Computed values

With r²SCAN+rVV10, we obtain for an O atom (in C4H10AlO; bonded to C and Al; accepting an H bond from O) of the adsorbed product of the step O-H* + AlMe2(OiPr) → O-AlMe(OiPr)* + CH4 on α-cristobalite SiO2(101) with 4.9 single silanols per nm² (coverage 0.61 per nm²) (remark: the product may have lower forms) a bonded O–C distance of 1.43 Å, a bonded O–Al distance of 1.74 Å, a H···A hydrogen-bond length (accepted from O) of 1.59 Å and a vertical offset Δz from the highest non-H atom of the pre-adsorption surface of 1.2 Å.

With r²SCAN+rVV10, we obtain for an O atom (bonded to C, and to Hf of the surface; accepting an H bond from O) of intact adsorbed hexafluoroacetylacetone (enol) on amorphous HfO2 with 6.7 OH per nm² (coverage 0.84 per nm²) (remark: one small patch, and a learned potential made the glass; at best metastable, as a reacted form is lower; a bond of the surface opens) a bonded O–C distance of 1.31 Å, an O–Hf bond length to the surface of 2.17 Å, a H···A hydrogen-bond length (accepted from O) of 1.78 Å and a vertical offset Δz from the highest non-H atom of the pre-adsorption surface of -1.1 Å.

Calculations on an O atom (in CH3O; bonded to C, and to 3 Mo of the surface) of reacted SiMe3(OMe) (split into C3H9Si (on O) and CH3O (on Mo)) on O-covered Mo(110) (0.50 ML, threefold sites, 2×1) (adsorption density 0.89 nm⁻²) with r²SCAN+rVV10 (remark: other products may be lower) yield a bonded O–C distance of 1.44 Å, a shortest O(adsorbate)–Mo(surface) bond length of 2.11 Å, a maximum O–Mo bond distance to the substrate of 2.22 Å and a vertical offset Δz from the highest non-H atom of the pre-adsorption surface of 0.3 Å.